Calculated properties

| crystal | symmetry | case | method | result |
|---|---|---|---|---|
| ordered Ta0.5Nb0.5N | Imm2 | m/n superlattice, m = 3, n = 3 | PBE | average nearest-neighbor distance around Ta (CN = 6) 2.235 Å |
| CNNbTa | Pmm2 | m/n superlattice, m = 3, n = 3 | PBE | average nearest-neighbor distance around Ta (CN = 6) 2.252 Å |
| C2N2Nb2TaV | Pm | m/n superlattice, m = 2, n = 2 | PBEsol | average nearest-neighbor distance around Ta (CN = 6) 2.207 Å; average nearest-neighbor distance around V (CN = 6) 2.145 Å |